First-principles data

compound & space group & case & theory & remark & result \\
\hline
(10$\bar{1}$1) hexagonal tantalum diboride surface & - & thickness t = 4.1 Å & HISS & - & density of states within about 0.2 eV of the Fermi energy 0.182 states/eV per atom \\
HfNbS$_{2}$Te$_{2}$ & P2/m, monoclinic & - & HSE06+D3(BJ) & - & density of states within about 0.2 eV of the Fermi energy 0.445 states/eV per atom \\
(110) AuCa$_{2}$Ga surface & Amm2, orthorhombic & thickness t = 9.1 Å & DFT-PBEsol & doubtful: this method may have relaxed the cell to another structure than the given one & density of states within about 0.2 eV of the Fermi energy 0.738 states/eV per atom \\
Ir & P63/mmc & (0001) surface, 4.4 Å film & WC & - & density of states within about 0.2 eV of the Fermi energy 1.527 states/eV per atom \\
(100) Al$_{2}$Au$_{2}$Y surface & I4/mmm, tetragonal & thickness t = 10.2 Å & rVV10 & doubtful & density of states within about 0.2 eV of the Fermi energy 0.610 states/eV per atom \\
(001) Ga$_{2}$Sr$_{5}$ surface & C2/c, monoclinic & thickness t = 8.1 Å & DFT-PBEsol & - & density of states within about 0.2 eV of the Fermi energy 1.220 states/eV per atom \\
(0001) Ag$_{3}$AuPt$_{2}$ surface & P$\bar{3}$m1, trigonal & thickness t = 21.2 Å & DFT-r2SCAN & doubtful & density of states within about 0.2 eV of the Fermi energy 0.331 states/eV per atom \\
BaAg2GaSn & P4/nmm & (100) surface, 7.1 Å film & DFT-PBEsol & doubtful & density of states within about 0.2 eV of the Fermi energy 0.485 states/eV per atom \\
WRh2Co & Ama2 & - & BEEF-vdW & - & density of states within about 0.2 eV of the Fermi energy 0.599 states/eV per atom; near-E$_{F}$ spin polarization -11.16 %; max. atomic spin moment m$_{s}$ 0.823 μ_B \\
Hf$_{8}$Si & I4/mmm, tetragonal & - & r2SCAN+SOC & - & density of states within about 0.2 eV of the Fermi energy 0.906 states/eV per atom \\
(11$\bar{2}$0) AgPt$_{3}$ surface & R$\bar{3}$m, rhombohedral & thickness t = 4.1 Å & DFT-HSE06 & - & density of states within about 0.2 eV of the Fermi energy 0.780 states/eV per atom \\
(110) AlCuNbNi surface & F$\bar{4}$3m, cubic & thickness t = 4.2 Å & r2SCAN+rVV10 & - & density of states within about 0.2 eV of the Fermi energy 0.986 states/eV per atom \\
MgGa2 & P63/mmc & (0001) surface, 10.2 Å film & DFT-HSE06 & - & density of states within about 0.2 eV of the Fermi energy 0.281 states/eV per atom \\
GdGa2 & P6/mmm & - & HSE12s & - & density of states within about 0.2 eV of the Fermi energy 0.341 states/eV per atom; near-E$_{F}$ spin polarization -9.47 %; max. atomic spin moment m$_{s}$ 7.198 μ_B \\
(001) AuPd$_{2}$Zr$_{2}$ surface & Cmcm, orthorhombic & thickness t = 4.9 Å & DFT-HSE06 & - & density of states within about 0.2 eV of the Fermi energy 0.534 states/eV per atom \\
(110) IrTiZn$_{2}$ surface & F$\bar{4}$3m, cubic & thickness t = 6.5 Å & HISS+SOC & doubtful: the cell's symmetry or starting geometry may have kept it from a lower structure & density of states within about 0.2 eV of the Fermi energy 0.567 states/eV per atom \\
V4W & R-3m & (10-11) surface, 10.6 Å film & DFT-PBEsol & - & density of states within about 0.2 eV of the Fermi energy 1.298 states/eV per atom \\
(0001) Bi$_{2}$NTi$_{6}$ surface & P$\bar{3}$m1, trigonal & thickness t = 19.2 Å & vdW-DF2 & - & density of states within about 0.2 eV of the Fermi energy 1.272 states/eV per atom \\
(11$\bar{2}$0) In$_{2}$SSc$_{2}$ surface & R$\bar{3}$m, rhombohedral & thickness t = 8.7 Å & EV93 & - & density of states within about 0.2 eV of the Fermi energy 0.731 states/eV per atom \\
NiPd$_{5}$ & R32, rhombohedral & - & r2SCAN+rVV10 & - & density of states within about 0.2 eV of the Fermi energy 1.194 states/eV per atom; near-E$_{F}$ spin polarization -66.82 %; max. atomic spin moment m$_{s}$ 1.195 μ_B \\
AuSn & - & thin film exposing the (110) face, with a thickness of about 15 Å & HLE17 & - & density of states within about 0.2 eV of the Fermi energy 0.435 states/eV per atom \\
(100) FePt$_{2}$Zr$_{5}$ surface & Pbam, orthorhombic & thickness t = 10.7 Å & r2SCAN+rVV10 & - & density of states within about 0.2 eV of the Fermi energy 0.756 states/eV per atom \\
(110) NbRu$_{4}$Ti$_{3}$ surface & P4/mmm, tetragonal & thickness t = 10.8 Å & r2SCAN+rVV10 & - & density of states within about 0.2 eV of the Fermi energy 0.635 states/eV per atom \\
Ta8Sn & I4/mmm & (100) surface, 19.6 Å film & r2SCAN+SOC & - & density of states within about 0.2 eV of the Fermi energy 1.011 states/eV per atom \\
Ru6Pt & C2/m & (100) surface, 4.4 Å film & vdW-DF & - & density of states within about 0.2 eV of the Fermi energy 1.595 states/eV per atom \\
rutile molybdenum dioxide & P4$_{2}$/mnm, tetragonal & - & DFT-PBEsol & - & density of states within about 0.2 eV of the Fermi energy 0.539 states/eV per atom; near-E$_{F}$ spin polarization 36.53 %; max. atomic spin moment m$_{s}$ 1.200 μ_B \\
(100) Ge$_{3}$NiY surface & Cmmm, orthorhombic & thickness t = 4.0 Å & DFT-HSE06 & doubtful & density of states within about 0.2 eV of the Fermi energy 0.439 states/eV per atom \\
Y2CuAs2 & P63/mmc & (11-20) surface, 8.1 Å film & DFT-r2SCAN & - & density of states within about 0.2 eV of the Fermi energy 0.512 states/eV per atom \\
Pt$_{6}$SiY$_{2}$ & C2/m, monoclinic & - & DFT-HSE06 & - & density of states within about 0.2 eV of the Fermi energy 0.282 states/eV per atom \\
TaNi2Al5 & I4/mmm & (100) surface, 3.9 Å film & DFT-r2SCAN & - & density of states within about 0.2 eV of the Fermi energy 0.484 states/eV per atom \\
(001) AgCu$_{3}$In surface & P$\bar{1}$, triclinic & thickness t = 6.1 Å & DFT (LDA) & doubtful & density of states within about 0.2 eV of the Fermi energy 0.376 states/eV per atom \\
TaWMoSe6 & Cm & - & rVV10 & - & density of states within about 0.2 eV of the Fermi energy 0.418 states/eV per atom \\